Calculated properties

Br6 Cu1 Ru1 (C2/m), 2D form, 2 layers; rVV10; WF 6.25 eV